Computed values

Crystal	Method	Free energy change per solute atom on segregation from the bulk to grain boundaries [eV]	Minimum segregation energy [eV]	Solute-induced volume change ΔV per solute atom [Å3]
solid solution of bismuth in nickel at a temperature of 550 K	r2SCAN	-1.131	-1.526	12.574
C in hcp Co at 500 K	r2SCAN	-0.443	-0.658	7.041
solid solution of beryllium in tantalum at a temperature of 650 K	r2SCAN	-2.905	-2.729	-6.760
solid solution of calcium in tungsten at a temperature of 700 K	r2SCAN	-1.748	-2.001	5.080
solid solution of iridium in palladium at a temperature of 400 K	r2SCAN	-0.136	-0.328	-1.219
solid solution of nitrogen in nickel at a temperature of 650 K	r2SCAN	-0.719	-1.012	7.550
Hf solute in hcp Co at 600 K	r2SCAN	-0.481	-0.640	9.970
solid solution of iron in tantalum at a temperature of 650 K	r2SCAN	-0.935	-0.974	-7.249